First-principles data

PBEsol ΔSCF on r²SCAN+rVV10 geometries predicts that a C atom (in C2H5O; bonded to 3 H and C) of the adsorbed product of the step OH* + EtOH → OEt* + H2O on hydroxylated wurtzite ZnO(0001), with 5.6 bridging OH per nm² (coverage 0.92 per nm²) (remark: the slab has an unscreened polarization field; the slab's own field lowers the top's lines by roughly 0.2 eV against the substrate's; the product may have lower forms) has a core-level C 1s binding energy (from the vacuum level of the adsorbate-free surface, calibrated to one measured line) of 288.77 eV.
r²SCAN on HSE06 geometries gives interstitial Be in diamond cubic Si (space group Fd-3m) (charge +1, spin 1/2, about D3d symmetry, nucleus: Si with 4 Si at 2.35 to 2.36 Å, 5.92 Å from the atom with the most spin, mean of 2 alike) (remark: rough, as it's sensitive to the k-mesh; the isotropic part lacks core polarization) an isotropic ²⁹Si hyperfine coupling a of -5.92 MHz and an axial ²⁹Si hyperfine coupling b (A∥ = a + 2b) of -0.75 MHz.
ωB97X-D3(BJ) gives gaseous Cu(CH3CH(CH3)O)(dmap) (dmap: 1-dimethylamino-2-propoxide) a dipole moment of 4.98 D.
HSE06 on r²SCAN geometries gives an O atom (bonded to 2 In and 2 Zn; 3.79 Å from the defect) at two interstitial H from a split H2 (charge 0; as one H on metal and a hydroxyl; the metals nearest to either H are Zn at 1.6 Å, Zn at 2.4 Å, Zn at 2.4 Å, Zn at 2.5 Å and In at 2.6 Å) in amorphous In-Zn mixed oxide with a molar In-to-Zn ratio of 1:2 (remark: such values missed their lab check; a learned potential made the glass) a quadrupole coupling C_Q of ¹⁷O of -1.38 MHz.
r²SCAN-D4/SMD//B3LYP-D4 gives the aqueous cleavage of the Si-N bond of SiF3-NHSi(OH)3 (a cluster model of silicon nitride) by water (helped by H3PO4) (3 further explicit waters, etchant at 1 mol/L, associative path) (remark: this method missed its lab check; the change with temperature is unreliable; ωB97M-V's Si-N barriers are far below those from measured etch rates) a log10 of the Eyring rate per bond in s⁻¹ (80 °C, 1 mol/L of etchant) of 4.3 and a log10 of the Eyring rate per bond in s⁻¹ (160 °C, 1 mol/L of etchant) of 5.8.
HSE06 predicts that the complex formed by a F atom occupying a C lattice site and a vanadium atom occupying a Si lattice site in 4H-CSi (4H polytype, charge 0, spin 1, on the hexagonal site of Si and the quasi-cubic site of C, about Cs symmetry, nucleus: F with 1 Si at 1.65 Å and 1 V at 1.95 Å, part of the defect, 1.95 Å from the atom with the most spin) (remark: rough, as it's sensitive to the k-mesh; in a test radical the isotropic part was over 25% off the all-electron value) has a principal ¹⁹F hyperfine value (smallest in size) of -16.8 MHz, a principal ¹⁹F hyperfine value (middle in size) of -18.3 MHz, a principal ¹⁹F hyperfine value (largest in size) of 21.8 MHz and a core-polarization part of the isotropic ¹⁹F hyperfine coupling of -7.53 MHz.
r²SCAN on r²SCAN+rVV10 geometries gives an F atom (bonded to C; one of 3 alike) of intact adsorbed CF3COOH on pristine monoclinic HfO2(-111) (surface concentration Γ = 0.76 nm⁻²) (remark: at best metastable, as a reacted form is lower; a bond of the surface opens) a Bader charge of F (ground state) of -0.66 e, a Bader charge of F (with the core hole, counting its charge) of 0.07 e and an adsorbate's gain of Bader electrons with the core hole (which overstates the charge transfer) of 0.15.
r²SCAN+rVV10 gives the etch step (*N)SiF3 + H2O(g) → *NH + SiF3(OH)(g) (H2O breaking the last Si-N back bond; once the site has reacted with 2 HF; the site also has a dative bond to *NH2) on β-Si3N4(10-10) (NH2: 4.5 nm⁻², NH: 4.5 nm⁻²) (in-plane cell area of 1.32 nm²) (remark: not checked against measurements; the by-product is still bonded) a reaction energy (from the separated reactants to the adsorbed products, before desorption) of -1.15 eV and a desorption energy of the gaseous product of 1.09 eV.
HSE06 on r²SCAN geometries predicts that an H atom (of a hydroxyl; nearest O at 0.975 and 2.35 Å; its O has In at 2.30 Å (which has 6 O), In at 2.31 Å (6 O)) at interstitial H (charge -1; as a hydroxyl; nearest metals In at 2.7 Å, In at 2.8 Å, Zn at 2.9 Å, In at 3.2 Å and In at 3.3 Å) in non-crystalline In–Ga–Zn oxide with [In]:[Ga]:[Zn] = 10:1:1 (remark: such values missed their lab check, which had only other elements; a learned potential made the glass; it may ionize in a larger cell; metals trap two of the electrons, and in HSE06 such forms are almost never as stable as charge +1) has a quadrupole coupling C_Q of ²H of 0.282 MHz and a field-gradient asymmetry η of 0.06.
B3LYP-D4/C-PCM predicts that the second transition state in the aqueous cleavage of the Si-O bond of Si(OH)3-OH by water (helped by H2PO4⁻) (3 further explicit waters, etchant at 1 mol/L, associative path; at this point: H transfer) has a Si-O distance (bond to the leaving group) of 1.801 Å and a magnitude of the imaginary frequency of 319 cm-1.
r²SCAN+rVV10 gives single Zr atom on Te-deficient freestanding monolayer 1H-MoTe2, one Te atom removed from the top surface (relaxed adsorption configuration, approached from below) (remark: this method missed its lab check) a height above the sheet's mid-plane of -3.49 Å.
r2SCAN gives interstitial hydrogen near the HfO2/Si(001) heterointerface (0.1 Å into the amorphous HfO2 from interface 2, the lower (001) face of Si against HfO2, bonded to 1 O at charge +1, bonded to 1 H at charge -1, Fermi level at the VBM of Si, against H2 molecules) (remark: one site in one model; its rebonding leaves an atom further out short of a bond; not checked against measurements) a formation energy (charge 0) of 0.69 eV.
PBEsol on HSE06 geometries gives the complex formed by a Ge atom occupying an Al lattice site and a Hf atom occupying an Al lattice site (GeAl–HfAl) in corundum (Al2O3) (charge -1, spin 1/2, about C3 symmetry, nucleus: O with 4 Al at 1.81 to 2.02 Å, 4.2 Å from the atom with the most spin, mean of 3 alike) (remark: the sign means little, as η is near 1) a quadrupole coupling eQVzz/h of ¹⁷O of 2.02 MHz.
harmonic transition-state theory on rev-vdW-DF2 predicts that the reaction Al(CH3CH(CH2)CH3)2F* → Al(CH3CH(CH2)CH3)2* + F* on Al-terminated Ni2Al3(10-11) (remark: this method missed its lab check on barriers) has a log10 of the forward rate constant in s⁻¹ (200 °C) of 6.7, a log10 of the forward rate constant in s⁻¹ (300 °C) of 7.8, a log10 of the forward rate constant in s⁻¹ (400 °C) of 8.6, a log10 of the backward rate constant in s⁻¹ (300 °C, per site at unit coverages) of 9.0 and a log10 of the reaction probability per collision from the gas (300 °C) of 0.0.
DD-r²SCAN gives Pd on Ge's site in diamond-cubic Ge (space group Fd-3m) (net spin 1 μB at charge +1 and 0 μB at charge 0) (remark: the spin is unsure; other motions may carry the capture; such barriers missed their lab check, and real ones can be far lower) a Marcus capture barrier (electron capture at charge +1) of 0.82 eV.
HSE06 at r²SCAN's lattice predicts that Sn on In's site next to interstitial O in bixbyite In2O3 (space group Ia-3) (charge +1, C1 symmetry, local vibrational mode: the only one found about its light atoms, mainly a stretch of O-O) (remark: its lab check passed, but had no case like this) has a harmonic wavenumber of 1018 cm-1.
r²SCAN with half a core hole gives an O atom (neighbours Zn at 2.05 Å (which has 5 O), In at 2.07 Å (5 O), In at 2.20 Å (5 O), In at 2.38 Å (6 O); 3.78 Å from the defect) at an O vacancy (charge 0; the missing O was bonded to 3 In and 1 Zn; nearest metals Zn at 1.8 Å, In at 1.8 Å, In at 2.5 Å, In at 2.7 Å and Zn at 3.8 Å) in amorphous In-Zn oxide (In:Zn = 2:1) (1 eV broadening, energy scale calibrated to ZnO's measured peak) (remark: such values missed their lab check; a learned potential made the glass) an onset of the O K-edge absorption (where the cross-section reaches 0.25 Mb) of 530.96 eV, a centroid of the O K-edge absorption (over 528 to 548 eV) of 538.10 eV, a peak energy of the O K-edge absorption (1st of 3 peaks) of 534.8 eV, a peak energy of the O K-edge absorption (2nd of 3 peaks) of 537.7 eV and a peak energy of the O K-edge absorption (3rd of 3 peaks) of 539.5 eV.
rev-vdW-DF2 gives gaseous HfC10H27N3Si in the saturated vapor over solid Hf2(C6H15NSi)2(NMe2)4 (C6H15NSi has SMILES CC[Si]([N-2])(CC)CC) (molecular crystal, sp. gr. P21/c, Z(primitive) = 2, assumed isotypic with the Ti analogue) (remark: this method missed its lab check on differences between like compounds; melting and decomposition are ignored; this method overstates metal-organics' vapor pressures, on average over tenfold; this functional's sublimation energies depend on the pseudopotentials) a mole fraction (at the temperature where the vapor pressure is 1 Torr) of 8.1e-25.
r²SCAN+rVV10 predicts that a bilayer of BiTeCl (Te-Bi-Cl from the bottom) on BiTeCl (Cl-Bi-Te from the bottom) with its upper layer shifted 1/6 of the cell's long diagonal from AcB BcA stacking (sites lettered from the bottom, anions in capitals, AcB CaB is at 1/3) (remark: not checked against measurements) has an energy relative to AcB CaB stacking of 63.80 meV per unit cell, an interlayer spacing between the facing atomic planes of 3.813 Å and an electrostatic potential step (vacuum above minus below) of -4.3 mV.
harmonic transition-state theory on RPBE//rev-vdW-DF2 gives SiH3CH3(ads) → CH3(ads) + SiH3(ads) on Si-terminated WSi2(112) (tetragonal phase) precovered with 14.5×10¹⁴ Si atoms/cm² (A = 1.24 nm²) (remark: the surface itself rearranges; the layer rearranges into a lower form than its reference; an adsorbed state may be short-lived; the search may have missed a lower arrangement of the layer) a log10 of the forward rate constant in s⁻¹ (200 °C) of -8.4, a log10 of the forward rate constant in s⁻¹ (300 °C) of -4.9 and a log10 of the forward rate constant in s⁻¹ (400 °C) of -2.4.
RPBE ΔSCF on r²SCAN+rVV10 geometries gives a Cl atom (in Cl3Ti; bonded to Ti) of the adsorbed product of the step TiCl4 → TiCl3* + Cl* on bare Ir(111) (coverage 0.98 per nm²) (remark: its lab check passed, but had no case like this; the product may have lower forms) a core-level Cl 2p3/2 binding energy (from the Fermi level, calibrated to one measured line) of 198.15 eV.
rev-vdW-DF2//r²SCAN+rVV10 gives a neutral Sb atom on N's site in AlN(000-1)-(2×2)-Al_ad, clean surface (surface supercell of 1.00 nm²) (remark: r2SCAN+rVV10 missed its lab check; includes a rearrangement of the surface) a segregation energy from the fifth atomic layer to the top atomic layer (a site that bears an adatom) (negative if favourable) of -5.84 eV, a segregation energy from the fifth atomic layer to the top atomic layer (a threefold site) (negative if favourable) of -5.30 eV and a segregation energy from the fifth atomic layer to the third atomic layer (negative if favourable) of -2.63 eV.
HSE06 gives a N atom occupying an O lattice site (NO) in ordered Hf0.5Zr0.5O2 (space group Pc) (O site, 2 Hf + 2 Zr neighbours at a mean 2.19 Å, net moment 0 μB at charge +5 and 1 μB at charge +4, metastable form at charge +5) (remark: it has rearranged away from the named sites; one charge is never the lowest (negative U); an unsure charge correction; a lower structure may be missing; the host also self-traps holes; such energies were too low in their lab check) a vertical photoionization energy (hole release from charge +5) of 1.78 eV.
r2SCAN gives P21/c HfO2 with 3.12% of the cations replaced by Sc and 3.12% by P (cell and ions relaxed to zero stress, single Hf30ScPO64 SQS cell) (remark: not checked against measurements) a mean optical permittivity of 4.45.
r²SCAN+rVV10//rev-vdW-DF2 gives solid Ce2(OtBu)8 (P21/c phase, molecular solid, 2 formula units in each primitive cell) (remark: the same calculation in rev-vdW-DF2 missed its lab check on differences between like compounds; melting and decomposition are ignored; a very soft mode may overstate the entropy and pressure) a log10 of the vapor pressure in Pa (25 °C) of -5.4, a log10 of the vapor pressure in Pa (50 °C) of -3.2, a log10 of the vapor pressure in Pa (100 °C) of 0.3, a log10 of the vapor pressure in Pa (150 °C) of 3.0 and a sublimation temperature at a vapor pressure of 1 Torr of 405 K.
RPBE ΔSCF on r²SCAN+rVV10 geometries predicts that a C atom (in C8H13Pt; bonded to H, 2 C and Pt; one of 4 alike) of the adsorbed product of the step Pt(MeCp)Me3 → Pt(MeCp)Me2* + Me* on clean Al(111) surface (surface concentration Γ = 0.91 nm⁻²) (remark: its lab check passed, but had no case like this; the product may have lower forms) has a core-level C 1s binding energy (from the Fermi level, calibrated to one measured line) of 284.46 eV.
PW6B95-D3(BJ)//ωB97X-D3(BJ) gives an intermediate in the gas-phase ligand metathesis VOCl3 + Al(C2H5)3 → VO(C2H5)Cl2 + Al(C2H5)2Cl (singlet, V–Cl not yet broken, V–C already formed, no other reacting bond present) (remark: not checked against measurements) an enthalpy at 298 K relative to the separated reactants of -62.4 kJ/mol.
LAK on r²SCAN geometries gives an O atom (bonded to 2 Ga and 2 Zn; 3.86 Å from the defect) at interstitial H (charge +1; as a hydroxyl; nearest metals Ga at 2.3 Å, Ga at 2.3 Å, Zn at 2.4 Å, Ga at 2.7 Å and Zn at 3.0 Å) in amorphous Ga-Zn oxide (Ga:Zn = 1:1) (remark: such values missed their lab check; a learned potential made the glass; includes a lasting rearrangement of the glass) a quadrupole coupling C_Q of ¹⁷O of 3.59 MHz.
HSE06 gives Au on Ge's site in zinc-blende GeSi (space group F-43m) (ordered model, charge +1) (remark: rough, as its electronic state depends on the k-points; rough, as an atom is too loosely held to be harmonic; the force constants are rough) an on-site force constant of Au (softest direction) of 7.6 eV/Å², an on-site force constant of Au (intermediate direction) of 7.6 eV/Å² and an on-site force constant of Au (stiffest direction) of 12.7 eV/Å².
r²SCAN+rVV10 gives the band of the Si-O stretch of O bonded to Hf and Si (mixed with the symmetric N-C stretch of CH3 bonded to N; the lower in wavenumber of 2 such; one mode per cell) at the reacting site after the step Hf-O-H* + SiH(NMe2)3 → Hf-O-SiH(NMe2)2* + HNMe2 (earlier: HfCl4 binds at O-H and loses Cl as HCl, then H2O replaces the grafted group's Cl with OH, releasing HCl (three times)) on (101)-oriented alpha-cristobalite SiO2 with 4.9 Q3 Si-OH surface sites per nm² (simulation cell of 1.6 nm²) (remark: such values missed their lab check in r2SCAN+rVV10; the product may have lower forms) a harmonic wavenumber of 937 cm-1 and a harmonic wavenumber with D in place of H of 934 cm-1.
HISS gives interstitial O (O_i) in 2H-AlN (total magnetization (μB): 0 for q = 0, 1 for q = -1) (remark: one charge is never the lowest (negative U)) a mass-weighted displacement ΔQ between the charge states (0/-1) of 4.50 amu^½ Å and a largest displacement of an atom between the charge states (0/-1) of 0.82 Å.
r2SCAN predicts that an O atom (bonded to 1 In and 2 Ga; 3.43 Å from the defect) at an O vacancy holding one H (charge -1; as H on metal; the missing O was bonded to 1 In, 1 Ga and 2 Zn; nearest metals Zn at 1.9 Å, Zn at 2.0 Å, Ga at 2.2 Å, In at 2.2 Å and Ga at 3.4 Å) in non-crystalline In–Ga–Zn oxide with [In]:[Ga]:[Zn] = 1:4:1 (remark: not checked against measurements; a learned potential made the glass; metals trap two of the electrons, and in HSE06 such forms are almost never as stable as charge +1; includes a lasting rearrangement of the glass; without the cell's charged background, about 0.2 eV higher per unit of positive charge; with the core hole its sign may differ) has an initial-state O 1s binding-energy shift (relative to its element's mean in the defect-free film) of 0.07 eV and an initial-state O 1s binding-energy shift (relative to the same atom without the defect) of -0.05 eV.